Simulation summary

DFT (r2SCAN) gives BaSrZrSnO6 (Pmmm) (remark: doubtful: it includes the strain energy of another functional's geometry) an energy of mixing ΔE_mix (reference states: Ba2ZrSnO6 and Sr2ZrSnO6, both in space group P4/mmm) of 1.533 meV per atom.
DFT-PBE predicts that Ba3SrZr2Sn2O12 (I4mm, tetragonal) (remark: doubtful: it includes the strain energy of another functional's geometry) has an energy of mixing ΔE_mix (reference states: Ba2ZrSnO6 and Sr2ZrSnO6, both in space group P4/mmm) of 0.782 meV per atom.